cubic W (#229), (833) surface, non-reconstructed, misoriented from the (211) plane; r2SCAN+rVV10 on rescaled PBEsol geometries (remark: not checked against measurements); work function Φ: 4.3 eV [expt.: W (Im-3m): work function = 4.5 eV (approximate)]
interstitial H near the a-Y₂O₃/a-SiO₂ interface, 2.0 Å from interface 1 in a-SiO₂, bonded to 1 O for q = +1 and to 1 Si for q = -1, E_F at the VBM of a-Y₂O₃, relative to H₂ molecules; HSE06 (remark: one site in one model; includes a wider rearrangement of the stack; not converged with the cell's size; not checked against measurements); ΔH_f (q = -1): 3.27 eV
interstitial H near the interface of SiO2 on Si0.75Ge0.25(001) strained to Si, 1.0 Å into the amorphous SiO2 from interface 2, bonded to 1 O at charge +1, bonded to 1 Si at charge -1; HSE06 (remark: one site in one model); net spin moment of the cell at charge +1: 0.00 μB; H–O bond length, the shortest bond of the H atom, in charge state +1: 0.997 Å; IAO atomic charge of H for the defect in charge state +1: 0.41 e
Si- and Sn-codoped o-HfO₂ (Pca2₁), Si at 6.25% and Sn at 6.25% of the cation sublattice, σ = 0, one Hf₂₈Si₂Sn₂O₆₄ SQS supercell, coherent polarization reversal with polar/spacer layer exchange; r²SCAN (remark: the same calculation in r2SCAN+rVV10 missed its lab check; the polar phase is strongly distorted; real films switch at far lower fields); intrinsic E_c from the steepest slope of the path (forward): 5.5 MV/cm; homogeneous-switching coercive field from the path's steepest slope, backward: 5.8 MV/cm
a-SiO₂ terminated by OH at an areal density of 4.1 nm⁻², band of the O-H stretch of hydrogen-bonded OH bonded to Si (the higher in wavenumber of 2 such; one mode per cell) at the reacting site after the step (O)2Hf(NEtMe)2* + H2O → (O)2Hf(NEtMe)(OH)* + HNEtMe (earlier: Hf(NEtMe)4 binds at O-H and loses NEtMe as HNEtMe, then the grafted group loses NEtMe as HNEtMe to another O-H), in-plane cell area of 1.5 nm²; r2SCAN+rVV10 (remark: such values missed their lab check in r2SCAN+rVV10; one small patch, and a learned potential made the glass; the product may have lower forms); vibrational frequency in the harmonic approximation: 3505 cm-1; ω_harm (D in place of H): 2561 cm-1
second transition state in the aqueous oxidation of the Ge-Si bond of Ge(GeH3)(SiH3)(OH)-SiH3 (a cluster model of SiGe) by peracetic acid, 3 further explicit waters, etchant at 1 mol/L, multistep oxidation; at this point: Ge-O forms, Ge-Si breaks and O-O breaks; B3LYP-D4/C-PCM; length of the Ge–Si bond to the leaving group: 2.482 Å; magnitude of the imaginary vibrational frequency: 426 cm-1; internuclear distance of the nascent Ge–O bond: 2.710 Å; angle between the forming bond and the leaving-group bond: 40 deg
bare Ir(111) surface, surface Ir atom (bonded to H and 9 Ir; level with the adsorbate-free surface's top heavy atom; one of 2 alike) beside the adsorbed product of the step AlHMe2 → AlMe2* + H*, coverage 0.98 × 10¹⁴ cm⁻²; RPBE ΔSCF on r2SCAN+rVV10 geometries (remark: its lab check passed, but had no case like this; the product may have lower forms); binding energy of the Ir 4f7/2 photoemission line (zero at the Fermi level, calibrated using one measured line): 60.35 eV; Ir 4f7/2 chemical shift referenced to the substrate's own Ir 4f7/2 line: -0.46 eV
the reaction 5 Ti(CH3)Cl3(g) + 18 SiH3N(CH3)2(g) → Ti5Si3(s) + 18 CH3NCH2(g) + 15 SiH3Cl(g) + 11 H2(g) + 5 CH4(g); optB88-vdW//rev-vdW-DF2 (remark: this method missed its lab check, putting depositions too far uphill); electronic energy change of the reaction, ΔE: 24.27 eV; reaction free energy at 200 °C with each gas at 1 bar: 5.38 eV; reaction free energy at 300 °C with each gas at 1 bar: 2.08 eV; reaction free energy at 400 °C with each gas at 1 bar: -1.25 eV
the Σ9 (221)[1-10] symmetric tilt grain boundary in fcc Ag, pulled along its normal at 0 K with the lateral lattice held, 80-site bicrystal 5.8 Å across at its narrowest with boundaries 14 Å apart, 450 eV cutoff; PBEsol (remark: not checked against measurements); last normal stress before it first gives way: 8.7 GPa
amorphous In-Ga-Zn-O (In:Ga:Zn = 3:1:2), O vacancy holding one H (charge 0; as H on metal; the missing O was bonded to 2 In and 1 Ga; nearest metals Ga at 1.8 Å, In at 2.4 Å, In at 2.5 Å, Ga at 3.1 Å and Zn at 3.2 Å); HSE06 on r2SCAN geometries (remark: not checked against measurements; a learned potential made the glass; it may ionize in a larger cell; this form is never the stable one in HSE06); standard deviation of the complete electron paramagnetic resonance line shape from hyperfine coupling to indium, gallium and hydrogen nuclei: 747.9 mT; standard deviation σ of the entire In, Ga and H hyperfine pattern in ESR after removing the nucleus with the largest contribution: 17.4 mT; spin PR (fraction of the ~170-atom supercell): 0.024
Ge(110) surface with all other sites capped by H, gain peak (mostly the symmetric B-H stretch of BH2 bonded to two Ge) in the infrared difference spectrum (after less before, reacting groups only, field normal to the surface, 20 cm-1 line width) of the step B2H6(g) → BH3* + BH3(g) (at two bonded surface atoms (bare Ge and bare Ge)), in-plane cell area of 1.4 nm²; r2SCAN+rVV10 (remark: not checked against measurements; the product may have lower forms); IR intensity gain per cell, expressed as a single line of equal peak height: 20 km/mol
Si-terminated C49-TiSi₂(021) slab with P in a subsurface interstitial position, axes a < c < b, 1.2 P atoms/nm², most stable site up to 2.37 Å deep; r2SCAN+rVV10 on rescaled rev-vdW-DF2 geometries (remark: the same calculation in rev-vdW-DF2 missed its lab check on pure metals; the real surface would probably be partly covered by its own adatoms; a host atom moved far off its site; metastable, as a structure with a displaced host atom lies over 1 eV lower); P absorption energy E_abs referenced to gas-phase PH₃ − 3/2 H₂ (negative values are exothermic): 2.72 eV; ΔE relative to on-surface P: 3.99 eV
amorphous oxide of In and Zn in the atomic ratio 1:3, O atom (bonded to 1 In and 3 Zn; 3.96 Å from the defect) at interstitial H (charge -1; as a hydroxyl; nearest metals Zn at 2.3 Å, Zn at 2.4 Å, Zn at 2.5 Å, Zn at 2.5 Å and Zn at 2.5 Å); r²SCAN (remark: not checked against measurements; a learned potential made the glass; it may ionize in a larger cell; metals trap two of the electrons, and in HSE06 such forms are almost never as stable as charge +1; without the cell's charged background, about 0.2 eV higher per unit of positive charge; with the core hole its sign may differ); initial-state ΔBE(O 1s) vs. the O mean in the defect-free film: 0.28 eV; initial-state ΔBE(O 1s) vs. the same atom without the defect: 0.08 eV
otherwise Cl-covered Si(001)-2×1, reaction GeH3SiH3(g) → GeH3* + SiH3* (dissociative adsorption) at the two atoms of one dimer (bare Si and bare Si), 2.36 nm² cell; RPBE//r2SCAN+rVV10 (remark: r2SCAN+rVV10 missed its lab check on barriers; a lower path may exist); activation energy from the adsorbed state: 1.28 eV; transition-state energy relative to the separated reactants: 1.19 eV; energy barrier in the reverse direction: 2.66 eV
SiFCH₃* → CH₃* + SiF* on Si-terminated Mo₅Si₃(110); r2SCAN+rVV10//rev-vdW-DF2 (remark: not checked against measurements); reaction energy relative to isolated adsorbed species, without coadsorbate interactions: 0.35 eV
diffusion of the interstitial H along the Σ5 (310)[001] symmetric tilt grain boundary in L12 Al3Sc; RPBE (remark: not checked against measurements); energy barrier to migration along [001]: 0.27 eV; energy barrier to migration along [1-30]: 0.72 eV; lowest activation energy for migration along the boundary minus that in the bulk: 0.13 eV; migration barrier in the easiest direction minus the bulk's, plus the segregation energy: -0.54 eV
zircon-type HfSiO₄, copper dopant on a hafnium site (Cu_Hf), charge +1, spin 2, about C1 symmetry, nucleus: Cu with 5 O at 1.93 to 2.06 Å, part of the defect and with the most spin; r2SCAN on HSE06 geometries (remark: transition-metal guests' couplings missed their lab check; a lower, rearranged state exists; much of the isotropic part may be the PAW potential's error; the orbital term is left out, and may be large); A_iso(⁶³Cu): -114 MHz
amorphous oxide of Ga and Zn in the atomic ratio 5:1, O atom (bonded to 3 Ga; 3.56 Å from the defect) at an O vacancy (charge 0; the missing O was bonded to 3 Ga; nearest metals Ga at 1.3 Å, Ga at 1.4 Å, Ga at 3.0 Å, Ga at 3.2 Å and Ga at 3.5 Å); HSE06 on r2SCAN geometries (remark: such values missed their lab check; a learned potential made the glass; includes a lasting rearrangement of the glass); ¹⁷O quadrupolar coupling constant C_Q: 5.18 MHz
the aqueous cleavage of the Ta-O bond of TaO(OH)2-OTaO(OH)2 (a cluster model of Ta2O5) by oxalic acid, 3 further explicit waters, etchant at 1 mol/L, a path on which the metal first binds the new group; PBE0-D3(BJ)/SMD//B3LYP-D4 (remark: this method missed its lab check; the metal has fewer neighbors than in many solids, so may react far more easily than its film; the metal may hold too few waters; ωB97M-V's barriers on metals are below measured ones; forms with a further bridge, which can be much lower, were left out); overall free-energy barrier ΔG‡ (25 °C, largest climb from the reactants or any earlier minimum): 58.5 kJ/mol; log10 of the per-bond transition state theory rate in s⁻¹ at 25 °C in 1 M etchant: 2.6
atomic Cl adsorbed on Ru/Si-terminated CsCl-type RuSi(110) precovered with 6.2 CO per nm², in-plane cell area 0.97 nm²; rev-vdW-DF2 (remark: the surface itself rearranges); minimum bond length from adsorbed-species chlorine to surface silicon: 2.13 Å
β-Ga2O3 (C2/m), Sn on Ga's site next to Zn on Ga's site, charge +1, spin 1/2, on the Ga site with 4 O at a mean 1.84 Å and the Ga site with 6 O at a mean 2.00 Å, about Cs symmetry, nucleus: O with 3 Ga at 1.84 to 1.92 Å, 2.78 Å from the atom with the most spin, mean of 2 alike; HSE06; principal component of A(¹⁷O) with the smallest absolute value: 1.43 MHz; ¹⁷O HFC principal value A_ii (second largest in magnitude): 1.49 MHz; largest-magnitude principal value of the ¹⁷O hyperfine tensor: -10.5 MHz; core-polarisation term of the isotropic ¹⁷O HFCC: 3.01 MHz
a (111) superlattice of perovskite SrZrO3 and BaZrO3, 1 and 1 cation planes in turn, stress-free; r2SCAN+rVV10 (remark: not checked against measurements); formation energy relative to 0.5 perovskite SrZrO₃ + 0.5 perovskite BaZrO₃: 66.0 meV per formula unit
wurtzite AlN, pair made of an yttrium dopant on an aluminum site and a nitrogen vacancy (Y_Al–V_N), charge +1, atom: N with 3 Al at 1.87 Å and 1 Y at 2.19 Å, 2.2 Å from the defect; r²SCAN (remark: leaves out electrons in basins with no nucleus); ground-state Bader charge of N: -2.28 e; change in N Bader charge relative to the perfect crystal: 0.12 e
amorphous oxide of Ga and Zn in the atomic ratio 1:1, Ga atom (bonded to 4 O; 3.94 Å from the defect) at an O vacancy (charge 0; the missing O was bonded to 1 Ga and 3 Zn; nearest metals Zn at 1.4 Å, Zn at 1.8 Å, Zn at 2.1 Å, Ga at 2.2 Å and Ga at 3.5 Å); HSE06 on r2SCAN geometries (remark: such values missed their lab check; a learned potential made the glass); gallium-71 quadrupolar coupling C_Q: -15.1 MHz
orthorhombic ZrSi₂ (#63), V_Si–P complex, lowest-energy Si site, P coordinated by 2 Si and 6 Zr, vacancy formation energy included, P from PH₃ with H₂ released, Si referenced to the pure element; PBEsol on rescaled r2SCAN geometries (remark: not checked against measurements); solution energy E_sol excluding zero-point energy: -0.09 eV; zero-point-corrected dissolution energy (zero-point term from r²SCAN): -0.27 eV
diffusion of the Si self-interstitial along the coincidence interface of B20 CoSi(001) with bcc Ta(110), 6:15 surface unit cells, twist angle 1°, in-plane strain in Ta of 2.7% and -3.2%; PBEsol (remark: the same calculation in r2SCAN missed its lab check; an idealized interface; not relaxed in its magnetic state; the defect's lowest form includes an antisite, and might come apart; the interface was relaxed in a higher electronic state); segregation energy of the defect from the CoSi lattice interior (negative = trapped at the boundary): -4.64 eV
rock-salt MgO, cadmium dopant on a magnesium site (Cd_Mg), charge +1, spin 1/2, about D2h symmetry, nucleus: O with 6 Mg at 2.09 to 2.12 Å, 2.94 Å from the atom with the most spin, mean of 4 alike; HSE06; principal component of A(¹⁷O) with the smallest absolute value: 1.05 MHz; ¹⁷O HFC principal value A_ii (second largest in magnitude): 1.05 MHz; largest-magnitude principal value of the ¹⁷O hyperfine tensor: -4.02 MHz; core-polarisation term of the isotropic ¹⁷O HFCC: 1.34 MHz
amorphous In-Ga oxide (In:Ga = 2:1), In atom (bonded to 5 O; 3.31 Å from the defect) at an O vacancy (charge 0; the missing O was bonded to 2 In and 1 Ga; nearest metals In at 1.6 Å, Ga at 1.7 Å, In at 2.6 Å, In at 3.3 Å and In at 3.6 Å); HSE06 on r2SCAN geometries (remark: such values missed their lab check, which had only other elements; a learned potential made the glass); ¹¹⁵In nuclear quadrupole coupling constant (C_Q): 153 MHz
amorphous In-Ga-Zn-O (In:Ga:Zn = 1:4:1), Ga atom (bonded to 4 O; 3.56 Å from the defect) at an O vacancy (charge +2; the missing O was bonded to 3 In and 1 Ga; nearest metals In at 2.4 Å, In at 2.5 Å, In at 2.5 Å, Ga at 2.5 Å and Ga at 3.2 Å); HSE06 on r2SCAN geometries (remark: such values missed their lab check; a learned potential made the glass; includes a lasting rearrangement of the glass; the sign means little, as η is near 1); gallium-71 quadrupolar coupling C_Q: -18.9 MHz
tetragonal BaTiO₃, selenium dopant on an oxygen site (Se_O), at the 1b Wyckoff position, CN = 2 (Ti), d_avg = 2.05 Å, growth conditions most favourable for incorporation, Δμ(Se) = -0.09 eV, Δμ(O) = -2.22 eV, zero = pure element; r2SCAN with HSE06 band edges (remark: the perfect host is probably unstable at 0 K; not checked against measurements); defect formation energy of the +4 charge state for E_F at the valence band edge: -1.41 eV; defect formation energy of the +3 charge state for E_F at the valence band edge: -0.01 eV; defect formation energy of the +2 charge state for E_F at the valence band edge: 0.90 eV; defect formation energy of the +1 charge state for E_F at the valence band edge: 2.41 eV; defect formation energy of the 0 charge state for E_F at the valence band edge: 3.65 eV; ΔH_f (E_F = E_VBM + E_g/2): 3.65 eV
C (Fd-3m), S on C's site, charge +1, spin 1/2, about C3v symmetry; HSE06; N↑ − N↓ summed over all C atoms: 0.63 electrons; N↑ − N↓ summed over all S atoms: 0.37 electrons
Al(CH₃)₃* + ZrI₄* → Al(CH₃)₃I* + ZrI₃* on the Al-terminated (110) surface of D0₂₃ ZrAl₃; harmonic transition-state theory on r2SCAN+rVV10//rev-vdW-DF2 (remark: the same calculation in rev-vdW-DF2 missed its lab check on barriers; close to its periodic image, so may depend on the cell's size; the path's real top is probably higher; only an estimate, as no saddle converged); log10(k_f/s⁻¹) at 200 °C, per site at unit coverages: -8.3; log10(k_f/s⁻¹) at 300 °C, per site at unit coverages: -4.9; log10(k_f/s⁻¹) at 400 °C, per site at unit coverages: -2.4